MgAl<sub>2</sub>SiN<sub>4</sub> in P2<sub>1</sub> by DFT (r2SCAN) → shear modulus 120 GPa, Young's modulus 299 GPa
BaZnSbP in P4/nmm by r2SCAN, for the best-conducting or the mean polarisation (remark: above a zero of ε1 at 2.12 eV that is too damped to count) → energy of the lowest plasmon for the best-conducting or the mean polarisation 12.65 eV
ZrPo<sub>3</sub> in P2<sub>1</sub>/m by r2SCAN+rVV10 → shear modulus 16 GPa, Young's modulus 43 GPa
gallium vanadate in P-1 by DFT (r2SCAN) → bulk modulus 104 GPa